Calculated properties

Calculations on NaNbS3 in R-3 with SevenNet-0+D3(BJ) (machine-learned potential) (remark: without LO-TO splitting) yield a highest Γ-point phonon frequency of 410 cm⁻¹.
With PET-OMat-S (machine-learned potential), we obtain for iron monotelluride in Fm-3m, #225 (remark: not the ground state; without LO-TO splitting) a highest Γ-point phonon frequency of 131 cm⁻¹.